We ran OFR2 on NiCr5Te8 [P2/m] and found that its net magnetic moment μ is 1.2 μB/atom.
When Ni2PdPtFe4 [Cmmm] is calculated with PBEsol, the net magnetic moment μ is 1.6 μB/atom.
When Mg6FeGe2 [P-62m] is calculated with SCAN (remark: doubtful: the run may have ended in a false, metastable or unconverged electronic or spin state), the net magnetic moment μ is 0.2 μB/atom.
We ran MS-B86bl on FeMg2O4 [Cmmm] (parallel spins) and found that its net magnetic moment μ is 0.3 μB/atom.
When Ni6CoSb [P4/mmm] is calculated with PBEsol, the net magnetic moment μ is 0.5 μB/atom.
We ran HSE06 on PtFe7 [I4/mmm] and found that its net magnetic moment μ is 2.6 μB/atom.
When Ni4Ir [Immm] is calculated with PBEsol, the net magnetic moment μ is 0.3 μB/atom.
When MnIr5Al4 [P4/mmm] is calculated with r2SCAN, the net magnetic moment μ is 0.5 μB/atom.
We ran PBEsol on Al4In2YTb [P4/mmm] and found that its net magnetic moment μ is 0.7 μB/atom.
We ran PBEsol on half-Heusler ErNiSb [F-43m] (+2% biaxial strain in the (110) plane, other dimensions held) and found that its net magnetic moment μ is 0.9 μB/atom.
When Pt2Co3Fe3 [Fmmm] is calculated with N12, the net magnetic moment μ is 1.7 μB/atom.
We ran HSE06 on VTe [Cmcm] (at the lattice parameters of VSe) and found that its net magnetic moment μ is 0.0 μB/atom.
We ran rSCAN on PtCe [Cmcm] and found that its net magnetic moment μ is 0.3 μB/atom.
We ran LDA on Fe5Hf [F-43m] (ε_biax = +2% in the (001) plane, all other strains zero) and found that its net magnetic moment μ is 1.6 μB/atom.
We ran PBEsol+SOC on CuC4N6 [P4_2/mnm] and found that its net magnetic moment μ is 0.1 μB/atom.
When In3Cu2Ti3 [P-62m] ((0001) biaxial strain, ε = +1.6%) is calculated with r2SCAN, the net magnetic moment μ is 0.1 μB/atom.
When NiMn2O8 [P-3] (parallel spins) is calculated with LDA+U (remark: doubtful: the cell isn't fully relaxed), the net magnetic moment μ is 0.2 μB/atom.
When FePdO2 [R-3m] (at the lattice parameters of PdCoO2) is calculated with HSE06 (remark: doubtful: the run may have ended in a false, metastable or unconverged electronic or spin state), the net magnetic moment μ is 0.2 μB/atom.
When Mn2IrCo2CuAl2 [I222] is calculated with PBEsol, the net magnetic moment μ is 1.0 μB/atom.
When FeScNa2O4 [P2/m] is calculated with PBEsol, the net magnetic moment μ is 0.6 μB/atom.
We ran PBEsol on Pd9MnV2 [P4/mmm] and found that its net magnetic moment μ is 0.5 μB/atom.
When Al2Ir3Mn [P-3m1] (P = 20 GPa) is calculated with PBEsol+SOC, the net magnetic moment μ is 0.7 μB/atom.
We ran r2SCAN on NbCo4Al3 [I4/mmm] (+2% biaxial strain in the (001) plane) and found that its net magnetic moment μ is 0.3 μB/atom.
When Ir7Fe [Fm-3m] is calculated with PBEsol (remark: not the ground state), the net magnetic moment μ is 0.4 μB/atom.
When FeBaGeO6 [P312] is calculated with PBEsol, the net magnetic moment μ is 0.2 μB/atom.
We ran HISS on MoLi2K2O4 [C2/m] and found that its net magnetic moment μ is 0.2 μB/atom.
When AlFe14Si [Cmmm] is calculated with r2SCAN, the net magnetic moment μ is 2.2 μB/atom.
When Y3CoInS7 [P63] is calculated with PBEsol, the net magnetic moment μ is 0.1 μB/atom.
When Pt5Cr [Pm] is calculated with vdW-DF-C09, the net magnetic moment μ is 0.0 μB/atom.
When Ir3Fe2 [C2/m] (120° spin spiral) is calculated with PBEsol, the net magnetic moment μ is 0.0 μB/atom.
When TaMnIr2 [Pmmm] is calculated with LDA (remark: not the ground state), the net magnetic moment μ is 0.0 μB/atom.
When Lu4Sc2IrO12 [P1] is calculated with vdW-DF-C09, the net magnetic moment μ is 0.2 μB/atom.